First-principles data

Ba16Hf7ZrO32 (space group P4/mmm) by PBE0 -> mean atomic volume 16.7 A^3/atom
Zr6CuBi2 (space group P-62m) by DFT-r2SCAN -> mean atomic volume 22.4 A^3/atom